Computed values

According to r²SCAN, Sr2MgPd2 (Fdd2, no. 43) has a width of hyperbolic range of 0.00 eV and a mean interband ε2 from 800 to 2500 nm of 38.